{"compound": "GdCl3", "space_group": "P63/m", "system": "(0001) surface, 6.1 Å film", "method": "PET-OMat-S (machine-learned potential)", "γ_surf [J/m^2]": 0.36}
{"compound": "B2Al3P4As", "space_group": "R3m", "system": "Si substituting for P (site 2 of 4), 1 in 16", "method": "DFT (PBEsol)", "remark": "doubtful: the moment doesn't fit the electron count, so bands are partly filled on this k-mesh", "net spin magnetisation per cell [μB]": 0.555, "max. atomic spin moment m_s [μB]": 0.033}
{"compound": "cadmium metagermanate (CdGeO₃)", "space_group": "R3̄c", "system": "(112̄0) surface, 10.6 Å film", "method": "PET-OMAD-S (machine-learned potential)", "remark": "doubtful: the cells may differ in a second way, such as a distortion that only some of them made, so their differences needn't come from the stated change", "γ_surf [J/m^2]": 0.90}
{"compound": "zinc silicon nitride (ZnSiN₂)", "space_group": "P3m1", "system": "neutral Si self-interstitial, 36-atom cell, from the pure elements", "method": "DFT-LDA", "formation energy E_f [eV]": 3.86}
{"compound": "Ta₂W₃Ge₅Si₅", "space_group": "Cm", "system": "neutral Si monovacancy (next to 1 Ge, 4 Si, 4 Ta and 1 W), 45-atom cell", "method": "r2SCAN meta-GGA", "DOS near E_F (about ±0.4 eV) [states/eV per atom]": 0.278}
{"compound": "ZrNb(001) surface", "space_group": "P2₁/m", "system": "5.7 Å film", "method": "DFT (PBE)", "DOS near E_F (about ±0.2 eV) [states/eV per atom]": 1.623}
{"compound": "HfTi₂N₃(101̄0) surface", "space_group": "P3̄m1", "system": "10.7 Å film", "method": "DFT (PBE)", "γ_surf [J/m^2]": 2.45}
{"compound": "TiCrN₂", "space_group": "P4/mmm", "system": "Fe-for-Cr substitution, 1 in 8", "method": "r2SCAN meta-GGA", "substitution energy E_sub [eV]": 0.99}
{"compound": "Bi₂Sb₂Se₃Te₂S", "space_group": "Pm", "method": "PET-MAD-S 1.6+D3(BJ) (machine-learned potential)", "Hill shear modulus [GPa]": 19.97, "Young's modulus (Voigt–Reuss–Hill average) [GPa]": 50.38, "highest zone-center phonon frequency of the computed cell [cm⁻¹]": 191.0, "energy relative to the composition-weighted average of Bi₂Sb₂Se₃Te₃ and Bi₂Sb₂Se₃S₃ in their Pm forms [meV/atom]": -12.30, "Poisson's ratio from the Hill-averaged bulk and shear moduli": 0.262}
{"compound": "RuCo₆", "space_group": "C2/m", "method": "DFT (PBEsol)", "DOS near E_F (about ±0.4 eV) [states/eV per atom]": 1.474, "spin polarization P close to the Fermi level [%]": -20.74, "max. atomic spin moment m_s [μB]": 1.557}
{"compound": "W3MoSe8", "space_group": "P-6m2", "system": "neutral Se vacancy (site 2 of 4), 36-atom cell", "method": "PBE+D3(BJ)", "average outward movement of the atoms coordinating the defect site [angstrom]": -0.077, "largest atomic shift in the host crystal [angstrom]": 0.087}
{"compound": "NaLiO", "space_group": "P6₃/mmc", "system": "neutral Na monovacancy, 24-atom cell, from the pure elements", "method": "DFT (PBE)", "formation energy E_f [eV]": 2.23}